Calculated properties

baddeleyite-type TiO2 (P21/c), (001) surface, 7.4 Å film by PBEsol (remark: doubtful: the reference from which the result counts may be unsound) → surface energy 0.9 J/m2; vs observed: TiO2 (rutile, P42/mnm): mean surface energy 2.2 J/m² (anhydrous surface)